First-principles data

r2SCAN meta-GGA gives Bi(SO4)(OH) (space group P21/c, #14) a mean Bi Bader volume of 16.9 Å³, a mean H Bader volume of 2.1 Å³, a mean S Bader volume of 3.4 Å³ and a mean O Bader volume of 14.1 Å³.
r2SCAN+U gives Na3Ni2FeO6 (space group C2/m, #12) an electron effective mass along [010] of 1.8 m_0, a m_e* (16° from c*) of 4.2 m_0 and an electron mass 16° off the a-axis of 11 m_0.
r2SCAN+rVV10 gives Cs2SiTe2S (space group C2/m, #12) a splitting of the top two valence bands of 0.02 eV.
r2SCAN+U predicts that KSr2PuO6 (space group P21/c, #14) has an EFG V_zz (K) of -2.72 ×10²¹ V/m², an electric field gradient asymmetry η at the potassium nucleus of 0.16, an absolute value of the nuclear quadrupole coupling constant of potassium of 3.96 MHz, a highest pure quadrupole resonance frequency of potassium of 1.99 MHz, an EFG V_zz (Sr) of 6.91 ×10²¹ V/m² and an electric field gradient asymmetry η at the strontium nucleus of 0.81.
r2SCAN + SOC predicts that C20H16Cl4 (space group P-1) has a spin-orbit-induced spin splitting in the valence band of 0.00 meV, a coefficient α of the SOC-induced valence-band spin splitting of 0.00 eV Å, a conduction band spin-splitting energy of 0.00 meV and a k-linear conduction-band spin-splitting coefficient of 0.00 eV Å.
r2SCAN meta-GGA gives Mg5Pt2 (space group Ibam, #72) a CIELAB lightness L* of 87, a CIELAB red-green coordinate a* of 2, a b* of 7 and a metric chroma C*_ab of 7.
r2SCAN meta-GGA predicts that SnNb5Se8 (space group C2/m, #12) has an optical reflectivity R at 450 nm of 35 %, an optical reflectivity R at 550 nm of 44 %, an optical reflectivity R at 633 nm of 47 % and an optical reflectivity R at 650 nm of 48 %.
r2SCAN meta-GGA predicts that Zr2ZnGa2 (space group Fdd2) has an occupation n_4d per Zr atom of 3.2, an occupied Zr 4d band centre relative to E_F of -1.57 eV, an occupation n_3d per Zn atom of 9.9, an occupied Zn 3d band centre relative to E_F of -7.37 eV, an occupation n_4s per Ga atom of 1.2 and an occupied Ga 4s band centre relative to E_F of -6.62 eV.
r2SCAN meta-GGA gives filled Re3B-type V3PN an elastic constant C44 of 83.0 GPa, an elastic constant C55 of 171 GPa and an elastic constant C66 of 163 GPa.
r2SCAN meta-GGA predicts that SrAu2Sn2 (space group C2/m, #12) has a ρλ along the worst axis of 15.5 ×10⁻¹⁶ Ω m².
r2SCAN meta-GGA gives Sr2NiAgP2 (space group P-6m2, #187) a cell volume per atom of 21.7 Å^3/atom.
r2SCAN+rVV10 gives In2ZrF6 (space group P-3m1, #164) an enthalpy of formation of -3.05 eV per atom.
r2SCAN meta-GGA gives Sr2Co2Ge2N (space group C2/m, #12) a ρλ along the worst axis of 70.7 ×10⁻¹⁶ Ω m².
r2SCAN meta-GGA gives Zr2Pt4AlSi3 (space group P-4m2, #115) a bulk modulus of 191 GPa.
r2SCAN+rVV10 predicts that C6H16F2N4O2 (space group P1, #1) has a pressure derivative of the band gap of -87.0 meV/GPa, a calculated V(dE_g/dV) of 1.88 eV, a calculated volume deformation potential of the minimum direct band gap of 1.91 eV and a bulk modulus of 21.6 GPa.
r2SCAN meta-GGA gives Li4SeO5 (space group C2/c, #15) a hole effective mass along a direction 12° from [10−1] of 1.4 m_0, a hole eff. mass (b direction) of 4.6 m_0 and a hole effective mass along a direction 19° from [101] of 6.2 m_0.